DFT results

crystal, case, theory, remark, result
aqueous cleavage of the Si-O bond of SiF3-OSiH3 (a cluster model of SiO2) by water (helped by NH4⁺), "3 further explicit waters, etchant at 1 mol/L, associative path", LC-ωPBE-D3(BJ)/SMD//B3LYP-D4, this method missed its lab check, "relative Gibbs energy of intermediate 3 (adduct, 25 °C, separated reactants = 0) 32.8 kJ/mol; relative Gibbs energy of TS4 (Si-O bond breaking, 25 °C, separated reactants set to zero) 46.8 kJ/mol; Gibbs free energy change from the separated reactants to the product complex at 25 °C 35.2 kJ/mol"
H3PO4-aided reaction of Si(NHSiH3)F2-NHSiH3 (SiN cluster model) with liquid water to break the Si-N bond, "3 further explicit waters, etchant at 1 mol/L, associative path", ωB97M-V/SMD//B3LYP-D4, this method missed its lab check, "relative Gibbs energy of intermediate 3 (adduct, 25 °C, separated reactants = 0) 11.6 kJ/mol; relative Gibbs energy of TS4 (Si-O bond forming, 25 °C, separated reactants = 0) 29.0 kJ/mol; G_rel of the 4th intermediate (adduct, 25 °C, separated reactants as reference) -21.5 kJ/mol; Gibbs energy change from the separated reactants to the fifth intermediate (adduct) at 25 °C -34.7 kJ/mol; Gibbs energy of the sixth transition state relative to the separated reactants (Si-O breaks and 3 H transfers, 25 °C) 29.4 kJ/mol; Gibbs energy at 25 °C of the sixth reaction intermediate (adduct) minus that of the separated reactants 8.6 kJ/mol"
the aqueous cleavage of the Si-N bond of Si(NH2)2F-NHSiH3 (a cluster model of silicon nitride) by water (helped by HF), "3 further explicit waters, etchant at 1 mol/L, associative path", r²SCAN-D4/SMD//B3LYP-D4, this method missed its lab check, "relative Gibbs energy of intermediate 3 (adduct, 25 °C, separated reactants = 0) -51.8 kJ/mol; relative Gibbs energy of TS4 (Si-O bond forming, 25 °C, separated reactants = 0) -39.0 kJ/mol; G_rel of the 4th intermediate (adduct, 25 °C, separated reactants as reference) -39.6 kJ/mol; Gibbs energy at 25 °C of transition state 5 (2 hydrogen transfers) with respect to the infinitely separated reactants -39.5 kJ/mol; Gibbs energy change from the separated reactants to the fifth intermediate (adduct) at 25 °C -44.7 kJ/mol; Gibbs energy of the sixth transition state relative to the separated reactants (2 H transfers, 25 °C) -37.8 kJ/mol"
HF2⁻ attack on a Si(OH)F2-OSiH3 cluster representing SiO2 with Si–O bond rupture in aqueous medium, "2 further explicit waters, etchant at 1 mol/L, associative path", ωB97M-V/SMD//B3LYP-D4, this method missed its lab check, "relative Gibbs energy of intermediate 3 (adduct, 25 °C, separated reactants = 0) -5.4 kJ/mol; relative Gibbs energy of TS4 (Si-O bond breaking, 25 °C, separated reactants set to zero) -0.9 kJ/mol; Gibbs free energy change from the separated reactants to the product complex at 25 °C -18.6 kJ/mol"